Calculated properties

| Formula | Space group | Functional | Volume by a learned potential, on a structure that it relaxed and DFT didn't [Å³ per atom] | Formation energy by a learned potential, on a structure that it relaxed and DFT didn't [eV per atom] | Energy above rivals by a learned potential, on a structure that it relaxed and DFT didn't [meV per atom] |
|---|---|---|---|---|---|
| ScSbSiO$_6$ | No. 149 | a learned potential, on a structure that the potential relaxed and DFT didn't | 10.38 | -2.767 | 77 |
| CsScSe$_2$ | No. 15 | a learned potential, on a structure that the potential relaxed and DFT didn't | 36.88 | -1.695 | 147 |
| KBi$_2$CuTe$_4$ | No. 160 | a learned potential, on a structure that the potential relaxed and DFT didn't | 32.43 | -0.348 | 45 |
| Hf$_3$Re | No. 225 | a learned potential, on a structure that the potential relaxed and DFT didn't | 19.30 | 0.000 | 184 |